## OSG (SiCOH) with two methyl groups per three Si atoms (modeled as Si27C18O45H54), reaction Si-O + HF → Si-F + H-O of one molecule with one Si-O bond, attack on Si bonded to 4 O, cleaving one typical 1.61 Å bond to O that bridges 2 Si at 145°
r²SCAN+rVV10 results
remark: the glass is a bond-switching model
zero-point correction to the energy of the molecule beside the bond before it reacts (relative to the free gas and the empty glass): 0.07 eV
zero-point correction to the reaction energy (from the free gas and the empty glass): 0.10 eV